First-principles data

Calculations on GaAlO3 (No. 160) with MACE-MPA-0 (machine-learned potential) yield an average volume per atom of 9.8 Å³ per atom. With PBE+D3, we obtain for Cd8Zn4Se3S5Te4 (No. 1) a hole effective mass (harmonic mean over directions) of 0.264 mₑ.